Compound  Symmetry  Case  Theory  Remark  Electron effective mass [m0]
NbInNa₂O₄  #121  -  r²SCAN+D3(BJ)  -  0.60
Li₃Fr₂I₅  #12  -  PBEsol  -  0.29
SiGeBi₂Se₆  #157  -  r²SCAN+D3(BJ)  doubtful  0.18
InYF₆  #225  -  r2SCAN  -  0.67
GeSi3C3Sn  Cm  -  HSEsol  -  0.22
AuYSTe  #166  -  BEEF-vdW  -  0.55
Al₂B₄N₅P  #146  -  PBEsol  -  1.00
AgCaSeI  #166  -  LDA  -  0.26
Sr₂NF  #166  -  PBEsol  -  0.33
BiBa₂K₂Sb  #115  1 + 1 superlattice  r2SCAN  -  0.24
In₆P₃As₂Sb  #25  -  HSEsol  -  0.05
TiZn₆O₈  #225  -  r2SCAN  -  0.27
CaKRbH₄  #107  -  PBEsol  -  0.79
Al₂Ag₂Se₃S  #5  -  PBEsol  -  0.14
AgSr₂NaCl₆  #146  -  vdW-DF2  -  0.48
ordered Cs₀.₅Rb₀.₅Br₂  #12  -  PBEsol  doubtful  0.74
SrNaP  #166  -  PBEsol  -  0.19
AlScCu₂Cl₈  #5  -  r²SCAN+D3(BJ)  doubtful  5.83
Zn₂Ge₃O₈  #12  -  r²SCAN+D3(BJ)-ATM  -  0.29
Sr₂Cs₂PAs  #99  -  r2SCAN  -  0.26
GaBNP  #156  -1.2% biaxial strain in the (0001) plane  PBEsol  -  0.24
Na6B2AsP3  R3  -  PBEsol  -  0.54
YBaTe₂F  #123  -  AM05  -  0.24
Ga₂Al₂CaO₇  #2  -  LDA  -  0.40